Computed values

Sc₄RuPd (P4/mmm, tetragonal) by r²SCAN -> heat of formation -0.51 eV atom⁻¹
Sr₂InN₂ (Cmce, orthorhombic) by r²SCAN -> heat of formation -0.57 eV atom⁻¹
Nb2Fe3Ru (R-3m) by r²SCAN -> heat of formation -0.09 eV atom⁻¹
Ca₂YPt₃ (Cmmm, orthorhombic) by r²SCAN -> heat of formation -1.08 eV atom⁻¹